Simulation summary

Compound, Symmetry, Case, Functional, Energy relative to the unstrained cell [meV/atom], "Uniaxial stress, positive in tension [GPa]"
rutile SnO₂, #136, -1% [100] uniaxial strain, rigid-ion Morse (force field), 0.665, -1.766